Calculated properties

DFT (r2SCAN) gives rhombohedral CuIr₂Sc₄ in #166 a permittivity at 633 nm (ε1) of 0.15 and a permittivity at 633 nm (ε2) of 17.

DFT (r2SCAN) gives cubic Ta₄SiSe₈ in #216 a permittivity at 633 nm (ε1) of 9.4 and a permittivity at 633 nm (ε2) of 10.

DFT (r2SCAN) predicts that tetragonal Al₂PdMn in #123 has a permittivity at 633 nm (ε1) of 0.43 and a permittivity at 633 nm (ε2) of 8.3.

DFT (r2SCAN) gives Ag3Zn2 in C2/m a permittivity at 633 nm (ε1) of -17 and a permittivity at 633 nm (ε2) of 5.6.

DFT (r2SCAN) predicts that orthorhombic ReY₃B₇ in #63 has a permittivity at 633 nm (ε1) of 8.5 and a permittivity at 633 nm (ε2) of 13.

DFT (r2SCAN) predicts that ZrTi2N4 in Cmcm has a permittivity at 633 nm (ε1) of 13 and a permittivity at 633 nm (ε2) of 4.0.

r2SCAN+rVV10 gives rhombohedral In₃LaTe₄ in #166 a permittivity at 633 nm (ε1) of 14 and a permittivity at 633 nm (ε2) of 7.6.

DFT (r2SCAN) gives tetragonal Co₄VTi₅ in #123 a permittivity at 633 nm (ε1) of 10 and a permittivity at 633 nm (ε2) of 21.

r2SCAN+rVV10 predicts that tetragonal Bi₅In₂Ca in #139 has a permittivity at 633 nm (ε1) of -23 and a permittivity at 633 nm (ε2) of 21.

r2SCAN+rVV10 predicts that monoclinic InSb₂Te in #12 has a permittivity at 633 nm (ε1) of -21 and a permittivity at 633 nm (ε2) of 31.

DFT (r2SCAN) gives TiCoNiGa in F-43m a permittivity at 633 nm (ε1) of 15 and a permittivity at 633 nm (ε2) of 33.

DFT (r2SCAN) predicts that tetragonal Al₅Ag in #123 has a permittivity at 633 nm (ε1) of -37 and a permittivity at 633 nm (ε2) of 35.

DFT (r2SCAN) predicts that hexagonal Al₃RuY₃Ge₂ in #189 has a permittivity at 633 nm (ε1) of 12 and a permittivity at 633 nm (ε2) of 18.

DFT (r2SCAN) predicts that tetragonal Al₂Ir₃Mo in #123 has a permittivity at 633 nm (ε1) of 7.9 and a permittivity at 633 nm (ε2) of 29.

DFT (r2SCAN) gives hexagonal Ir₃Rh₃W₂ in #187 a permittivity at 633 nm (ε1) of 20 and a permittivity at 633 nm (ε2) of 36.

DFT (r2SCAN) predicts that Hf4C2BiTe in P-6m2 has a permittivity at 633 nm (ε1) of -1.0 and a permittivity at 633 nm (ε2) of 16.

DFT (r2SCAN) predicts that orthorhombic Zn₅Rh₆Zr in #65 has a permittivity at 633 nm (ε1) of 1.2 and a permittivity at 633 nm (ε2) of 18.

DFT (r2SCAN) predicts that hexagonal SnPtSr in #189 has a permittivity at 633 nm (ε1) of -1.6 and a permittivity at 633 nm (ε2) of 18.

DFT (r2SCAN) gives rhombohedral Pd₂Eu₃ in #148 a permittivity at 633 nm (ε1) of -2.6 and a permittivity at 633 nm (ε2) of 15.

DFT (r2SCAN) predicts that orthorhombic InTiPt₂ in #59 has a permittivity at 633 nm (ε1) of 3.6 and a permittivity at 633 nm (ε2) of 19.

DFT (r2SCAN) predicts that orthorhombic Ag₂Co₂La₇ in #44 has a permittivity at 633 nm (ε1) of -8.7 and a permittivity at 633 nm (ε2) of 21.

DFT (r2SCAN) predicts that tetragonal SnRuCa in #129 has a permittivity at 633 nm (ε1) of -0.05 and a permittivity at 633 nm (ε2) of 16.

DFT (r2SCAN) gives tetragonal Sn₂InZn in #123 a permittivity at 633 nm (ε1) of -44 and a permittivity at 633 nm (ε2) of 23.

DFT (r2SCAN) gives LaAgO3 in R-3c a permittivity at 633 nm (ε1) of -0.90 and a permittivity at 633 nm (ε2) of 3.5.

DFT (r2SCAN) predicts that tetragonal SnYLa in #139 has a permittivity at 633 nm (ε1) of -0.12 and a permittivity at 633 nm (ε2) of 17.

DFT (r2SCAN) gives hexagonal ordered Hf₂Sn₀.₅Ge₀.₅N in #187 a permittivity at 633 nm (ε1) of -0.23 and a permittivity at 633 nm (ε2) of 16.

DFT (r2SCAN) gives NbPt5Zn4 in P4/mmm a permittivity at 633 nm (ε1) of -8.0 and a permittivity at 633 nm (ε2) of 19.

DFT (r2SCAN) predicts that Sr2Rh2Si in C2/c has a permittivity at 633 nm (ε1) of 0.17 and a permittivity at 633 nm (ε2) of 17.

DFT (r2SCAN) gives orthorhombic Cu₁₀HfSr in #47 a permittivity at 633 nm (ε1) of -8.4 and a permittivity at 633 nm (ε2) of 11.

DFT (r2SCAN) predicts that tetragonal Sn₃AuIr₄La₂ in #115 has a permittivity at 633 nm (ε1) of -1.7 and a permittivity at 633 nm (ε2) of 17.

DFT (r2SCAN) gives rhombohedral NbRh₃Ba₄O₁₂ in #166 a permittivity at 633 nm (ε1) of 5.9 and a permittivity at 633 nm (ε2) of 0.44.

DFT (r2SCAN) gives monoclinic Pd₆Ba₂SbTe in #12 a permittivity at 633 nm (ε1) of 2.1 and a permittivity at 633 nm (ε2) of 16.